Calculated properties

Task: estimate the rev-vdW-DF2 result for TaW3S7Se (P3m1) (-1.5% biaxial strain in the (0001) plane).
Answer: density of states within about 0.4 eV of the Fermi level 0.181 states/eV per atom, energy relative to the unstrained cell 7.494 meV/atom and mean in-plane stress, positive in tension -4.399 GPa

Q: What does r2SCAN give for half-Heusler ScNiBi?
A: The volume is 20 Å³ per atom.

Task: estimate the r2SCAN result for CsRbSn2Br6 (P4/mmm) (+3% biaxial strain in the (100) plane) (remark: doubtful).
Answer: energy relative to the unstrained cell 10.69 meV/atom

Task: estimate the PBE result for a sheet of WReO6 (+1.2% biaxial strain in its plane).
Answer: energy relative to the unstrained cell 5.144 meV/atom and mean in-plane stress, positive in tension 3.769 N/m

Task: estimate the PBE+D3(BJ) result for ScNbN2I2 (P-6m2) (-1.5% uniaxial strain along [0001]).
Answer: volume 19 Å³ per atom

Task: estimate the PET-MAD-S 1.6 (machine-learned potential) result for Zr3TiN4 (P4/mmm).
Answer: lowest optical phonon at the zone centre (negative if imaginary) 121.0 cm⁻¹

Task: estimate the PBEsol result for LiAgTa2O6 (R32).
Answer: lattice constant a 5.349 Å, lattice constant c 13.79 Å, density 8.350 g/cm³, mean distance to the nearest neighbour 2.026 Å, shortest distance from Ag to its first shell of neighbours 2.276 Å and longest distance from Ag to its first shell of neighbours 2.276 Å

Q: What does PBEsol give for LuYAl2O6 (R32) (+1.5% biaxial strain in the (10-10) plane, other dimensions held) (remark: doubtful: the cells may differ in a second way, such as a distortion that only some of them made, so their differences needn't come from the stated change)?
A: The computed smallest direct gap is 5.002 eV.

Task: estimate the HSE06 result for W3MoS6Se2 (P3m1).
Answer: computed smallest direct gap 1.546 eV

Q: What does r2SCAN give for Nb3Ta3PtAl (R3)?
A: The density of states within about 0.2 eV of the Fermi level is 1.194 states/eV per atom.

Q: What does PBEsol give for MnCo2Pd5 (Pm)?
A: The volume is 14 Å³ per atom.

Task: estimate the PBE+D3(BJ) result for Mo2S3Te (P3m1) (-1.5% uniaxial strain along [0001]).
Answer: volume 19 Å³ per atom

Q: What does PBE give for Cu6InSn (P4/mmm) (+1% biaxial strain in the (001) plane, other dimensions held) (remark: doubtful)?
A: The energy relative to the unstrained cell is 1.838 meV/atom.

Task: estimate the PET-OMat-S (machine-learned potential) result for TaNbO5 (Pm) (-1% uniaxial strain along [001]).
Answer: volume 14 Å³ per atom

Task: estimate the MACE-MPA-0 (machine-learned potential) result for an ultrathin sheet of tantalum diselenide (-0.75% uniaxial strain along a shortest lattice vector).
Answer: energy relative to the unstrained cell 0.417 meV/atom and uniaxial stress, positive in tension -0.512 N/m

Q: What does PBEsol give for Ba2CuO2Cl (R-3m) (-1% biaxial strain in the (0001) plane) (remark: without LO-TO splitting)?
A: The highest zone-center phonon is 647 cm⁻¹.